Computed values

## O vacancy with added NH near the interface of monoclinic HfO2(001) on amorphous SiO2, 0.7 Å into the monoclinic HfO2 from interface 1
hybrid DFT (HSE06) results
remark: one site in one model; not checked against measurements
E_bind (>0 = bound) relative to free NH•, charge +2 before and after: 1.99 eV
E_bind (>0 = bound) relative to free NH•, charge +1 before and after: 3.64 eV
E_bind (>0 = bound) relative to free NH•, charge 0 before and after: 6.06 eV
binding energy (positive if bound) relative to a free NH radical (Fermi level at mid-gap of monoclinic HfO2): 3.31 eV

## (0001) surface of β-Si3N4 bearing 6.0 NH2 and 6.0 NH per square nanometer, band of the wag of NH2 bonded to Hf (mixed with the bend of NH bonded to Hf and Si; one mode per cell) at the reacting site after the step N-H* + N-Hf(NH2)3* → (N)2Hf(NH2)2* + NH3 (earlier: HfCl4 binds at N-H and loses Cl as HCl, then NH3 replaces the grafted group's Cl with NH2, releasing HCl (three times)), 1.5 nm² cell
DFT (PBEsol) results
remark: not checked against measurements; the product may have lower forms; less sure, as it couples to atoms that were held
infrared band strength per cell for out-of-plane polarisation: 1.7 km/mol

## 5-fold site on the GaF3(01-12) surface, ligand transfer F* + AlCl3 → Cl* + AlFCl2, which hands Cl to a top Ga atom (originally bonded to 5 F), 2.01 nm² cell
ωB97M-V//r2SCAN+rVV10 results
remark: not checked against measurements
E_ads before reaction (negative = bound): -2.49 eV

## uncovered (111) face of platinum, Ti atom (in Cl3Ti; bonded to 3 Cl, and to 3 Pt of the surface) of the adsorbed product of the step TiCl4 → TiCl3* + Cl*, coverage 0.94 per nm²
r2SCAN on r2SCAN+rVV10 geometries results
remark: the program warned about the relaxation's electronic state; the product may have lower forms
Bader atomic charge q(Ti) in the electronic ground state: 1.84 e
Bader charge of Ti with the core hole (hole charge included): 1.50 e
ΔN_Bader of the adsorbate (core-hole state minus ground state, overestimates charge transfer): 1.15

## α-cristobalite SiO2(101) with 4.9 single silanols per nm², reaction O-BMe2* + O3 → O-BMe(OOOMe)* (oxidant's insertion; following O-H* + BMe3 → O-BMe2* + CH4; the grafted B is bonded to one O of the surface), 1.63 nm² cell
rev-vdW-DF2//r2SCAN+rVV10 results
remark: not checked against measurements
E_ads before reaction (negative = bound): -0.24 eV
reaction energy for the lowest-energy site found, from separated reactants to product: -3.22 eV

## clean Ni(111) single-crystal surface, ordered monolayer of the thiol C18H38S (R-SH → RS* + ½ H2, R = octadecyl), 5.5 molecules per nm², 2 per cell
optB88-vdW on rev-vdW-DF2 geometries results
remark: not checked against measurements
energy of reaction per attached molecule starting from the unfunctionalised substrate and the gas (negative if downhill): -3.69 eV

## 4H-SiC [P63mc], Pt on Si's site, 4H polytype, charge 0, spin 1, on the hexagonal site of Si, about Cs symmetry, nucleus: C with 4 Si at 1.88 to 1.89 Å, 4.75 Å from the atom with the most spin, mean of 2 alike
PBEsol on HSE06 geometries results
remark: the ground state is unsure
isotropic ¹³C hyperfine coupling constant: 6.64 MHz
dipolar part of the ¹³C hyperfine interaction, (A∥ − A_iso)/2: 1.17 MHz
Voronoi spin population of the atom: 0.022 electrons

## perovskite BaZrO3:Zn,Ta (1 Zn_Zr + 2 Ta_Zr per 8 f.u.), lowest arrangement found, stress-free, space group P4/mmm, pseudocubic axes a ≤ b ≤ c, single domain at 0 K and fixed strain
r2SCAN+rVV10 with PBEsol's Born charges and ε∞ results
remark: not checked against measurements; its symmetry isn't settled
effective k value along c over ±1 MV/cm: 54.3
change in c-axis polarization from 0 to 1 MV/cm: 4.72 μC/cm2
charged energy density for a c-axis field of 1 MV/cm: 2.31 J/cm³

## the reaction WBr5(g) + 5/2 H2(g) → W(s) + 5 HBr(g)
rev-vdW-DF2 results
remark: this method missed its lab check, putting depositions too far uphill
reaction energy (electronic): 0.91 eV
reaction free energy at 200 °C with each gas at 1 bar: -0.20 eV
reaction free energy at 300 °C with each gas at 1 bar: -0.42 eV
reaction free energy at 400 °C with each gas at 1 bar: -0.63 eV

## gaseous SnCl3(OEt), name: trichloro(ethoxo)tin
binary-encounter-Bethe (BEB) theory on G0W0 levels//ωB97X-D3(BJ) results
remark: this method missed its lab check
σ_max (total electron-impact ionization): 20.5 Å²

## initially bare rutile SnO2(110), after replacing 7.0 O per nm² by S, 1.29 nm² cell
HSE06//r2SCAN+rVV10 results
remark: sensitive to the slab's thickness
E_vac(modified) − E_vac(unmodified), each relative to the potential deep in the slab: -0.61 eV

## amorphous Si30B8O72 (borosilicate glass, 4 B : 15 Si), one N2 molecule
PBE0-D3(BJ) on r2SCAN+rVV10 geometries results
remark: not checked against measurements; the glass is a bond-switching model
solution energy at the most stable site (relative to the free gas, negative if bound, median of 5 cells): -0.30 eV

## wurtzite GaN, Tc on Ga's site, charge +1, spin 1/2, about Cs symmetry, nucleus: Ga with 4 N at 1.94 to 1.98 Å, 3.26 Å from the atom with the most spin
PBEsol on HSE06 geometries results
remark: the isotropic part lacks core polarization
isotropic hf interaction constant a of ⁶⁹Ga: 59.5 MHz
⁶⁹Ga anisotropic hyperfine parameter b (A∥ = a + 2b): 5.07 MHz

## an extra Re atom in amorphous W4N, relaxed from the largest voids, mean over sites
RPBE on r2SCAN geometries results
remark: the same calculation in r2SCAN missed its lab check; a learned potential made the glass; single hops understate the barrier to diffusion
lowest single-hop migration barrier: 1.65 eV
saddle-point solution energy of the lowest-barrier hop vs. bulk Re: 2.87 eV

## rupture of the Si–N bond of Si(NHSiH3)(OH)2-NHSiH3 (a molecular model of silicon nitride) by the OH⁻ anion together with the N(CH3)4⁺ cation in water, 3 further explicit waters, etchant at 1 mol/L, its parts already together, associative path
LC-ωPBE-D3(BJ)/SMD//B3LYP-D4 results
remark: this method missed its lab check; in ωB97M-V/SMD it lies below a neighboring minimum, so is no barrier from that side
relative Gibbs energy of TS3 (Si-N scission and H transfer, 25 °C, separated reactants = 0): 33.1 kJ/mol

## bare AlN film surface, (10-10) orientation, reaction Hf(NMe2)4 → Hf(NMe2)3* + NMe2* (dissociative adsorption), 0.93 nm² cell
ωB97M-V//r2SCAN+rVV10 results
remark: r2SCAN+rVV10 missed its lab check on barriers; a barrierless path may exist; a higher saddle may lie on the way; a lower path may exist; crowded by its periodic images; the saddle covers only a later part of the step; the saddle covers only part of the step
reverse barrier: 0.18 eV